First-principles data

A recoiling As atom in cubic aluminum arsenide (F4̄3m) ([0.17 -1 0.01] recoil in a 144-atom cell at 0 K, 4-fold Al coordination, launched 48° from the vector to a bonded neighbour, initial line of flight passing 1.6 Å from the Al atom 4.4 Å ahead) was studied in r2SCAN molecular dynamics, where its maximum displacement of the primary knock-on atom after a recoil of 6.91 eV equals 1.64 angstrom, its maximum displacement of the primary knock-on atom after a recoil of 8.29 eV equals 1.92 angstrom, its maximum displacement of the primary knock-on atom after a recoil of 9.95 eV equals 2.45 angstrom, its maximum displacement of the primary knock-on atom after a recoil of 11.9 eV equals 3.08 angstrom, its maximum displacement of the primary knock-on atom after a recoil of 14.3 eV equals 3.71 angstrom and its maximum displacement of the primary knock-on atom after a recoil of 15.7 eV equals 4.63 angstrom.
Within r2SCAN molecular dynamics, a recoiling In atom in cubic indium phosphide (F4̄3m) (PKA bonded to 4 P, 144-atom supercell, T = 0 K, recoil about 3° off [1̄1̄1̄] and 68° from the direction to a bonded neighbor, impact parameter 2.2 Å with the P atom 4.4 Å ahead) (remark: may be off, as a trajectory didn't conserve energy well) is found to have a maximum displacement of the primary knock-on atom after a recoil of 9.95 eV of 3.90 angstrom and a maximum displacement of the primary knock-on atom after a recoil of 10.9 eV of 5.36 angstrom.